substitutional gold on an ruthenium site in a-Ru50Ti50, mean over sites by PBEsol on r2SCAN geometries (remark: not checked against measurements; a learned potential made the glass; some hops end in hardly any well; sites were chosen for an easy hop of the host's atom) => barrier to hop into a neighbouring Ru vacancy 0.42 eV
substitutional tin on an ruthenium site in a-Ru72B28, mean over sites by RPBE on r2SCAN geometries (remark: not checked against measurements; a learned potential made the glass; only 1 site gave a value; sites were chosen for an easy hop of the host's atom) => barrier to hop into a neighbouring Ru vacancy 0.46 eV